Simulation summary

vacancy-ordered double perovskite cesium titanium(IV) bromide / optB88-vdW / calculated E$_g$^dir: 1.513 eV
ZrCu2Ga (Fm-3m) / HSE06 / calculated band-gap energy: 0.0 eV